1. hexagonal Hf3MnAl3Si2 (space group P-62m, hexagonal): r2SCAN net moment 0.00 μB/atom